Compound	Symmetry	Case	Method	Remark	Result	expt.
NbMoN2	P-3m1, #164	under +4.5% shear between [1-100] and [0001]	DFT-PBEsol	-	density of electronic states g(E) within roughly 0.2 eV on either side of the Fermi level 0.390 states/eV per atom; strain energy 18.13 meV per atom; shear stress τ 12.71 GPa	-
HgPSeS2	-	sheet, on the lattice of HgSbSeS2	DFT-PBEsol	-	average nearest-neighbor distance ⟨dNN⟩ 2.161 Å; distance between the outermost atomic planes 4.491 Å; ⟨d⟩ from the P site to its 3 NNs 2.090 Å	-
W4S3Se4Te	P3m1, #156	pressure: 1.5 GPa	r2SCAN+D3(BJ)	-	volume change -2.922 %	-
MnCuAlSn	P4mm, #99	(001) plane strained biaxially by +2.4%	DFT-PBE	-	net spin moment 0.00 μB per atom	-
Bi2AlFeO6	R3	-	HSEsol	not the ground state	net spin moment 0.50 μB per atom	-
MgCdAl4O8	F-43m, #216	(001) plane strained biaxially by -1.5%	SevenNet-0 (machine-learned potential)	-	strain energy 2.626 meV per atom; avg. in-plane stress (+ = tension) -2.748 GPa	-
PbBi	C2/m, #12	-	DFT-r2SCAN	-	density of electronic states g(E) within roughly 0.2 eV on either side of the Fermi level 0.532 states/eV per atom	-
NaAgCl2	P4/mmm, #123	(110) plane strained biaxially by +1.6%	SevenNet-l3i5 (machine-learned potential)	-	strain energy 1.546 meV per atom; avg. in-plane stress (+ = tension) 0.661 GPa	-
ZrSi2O6	C222, #21	in the unit cell of GeSi2O6	GLLB-SC	-	CBM effective mass 0.82 m0	-
MgScLuGe2	Cmmm, #65	-	SevenNet-l3i5 (machine-learned potential)	-	bulk modulus K 76 GPa	-
alpha-ferric oxide	R-3c, #167	FM	DFT-r2SCAN	-	largest atomic spin magnetic moment 4.183 Bohr magnetons	Fe2O3 (α, corundum, R-3c): ordered moment 5 μB (for Fe, approximate, neutron diffraction)
CrRuO3	R3c, #161	-	vdW-DF-cx	not the ground state	heat of formation -1.53 eV per atom	-
CdBrI	-	free-standing 2D crystal, -0.8% equibiaxial in-plane strain	DFT-PBEsol	doubtful	ionisation energy 6.36 eV	-
TaWRu6	P4/mmm, #123	-	DFT-r2SCAN	-	a-axis length 3.859 Å; lattice constant c 7.720 Å; crystal density 14.03 g/cm^3; average nearest-neighbor distance ⟨dNN⟩ 2.705 Å	-
ordered Sn0.375Si0.125Ge0.5	P-43m, #215	(001) plane strained biaxially by +0.8%	GFN1-xTB (tight binding)	-	average volume per atom 26.8 A^3/atom	-
GaLuO3	Imm2, #44	-	r2SCAN+D3(BJ)	-	CBM effective mass 0.34 m0	-